Formula; Space group; System; Functional; Calculated electronic band gap [eV]
BaLa₅Sb₆(010) surface; C2/m; t_film = 20.8 Å; HSEsol; 0.00
MgZnSe2; I-42d; -; OFR2; 2.12
CaScB₄(112̄0) surface; P6/mmm; t_film = 9.5 Å; r2SCAN; 0.00
Zn₅S₂SeTe₂(112̄0) surface; R3m; t_film = 6.0 Å; HSE06; 2.99
Au₃Sb₂(010) surface; Pbam; t_film = 12.6 Å; HSE06; 0.00
PdAuCu₂In₄Sn₈; C2/m; -; r2SCAN; 0.00
MgY₃Ir₂(101) surface; P4/mmm; t_film = 9.9 Å; r2SCAN; 0.00
Ba₄PdAu(001) surface; C2/c; t_film = 6.4 Å; HISS; 0.00
SrCu₂Sn(112̄0) surface; R3̄m; t_film = 8.9 Å; HSE06; 0.00
Mg5Zn; P-6m2; (11-20) surface, 7.8 Å film; PBEsol; 0.00
Hf₂TiAl₃(101̄0) surface; P6₃/mmc; t_film = 13.9 Å; HSE06; 0.00
Sc₅SeS₅(100) surface; C2/m; t_film = 16.4 Å; HSE06; 0.00
Mg₂YAs₂(112̄0) surface; P3̄m1; t_film = 10.7 Å; PBEsol; 0.00
Sr2Pd3ZnAlGa3; Cm; -; BEEF-vdW; 0.00
TaNbSnO₆; Cm; -; mTASK; 3.05
IrNiSn₄(101) surface; P4/mmm; t_film = 10.9 Å; vdW-DF-C09; 0.00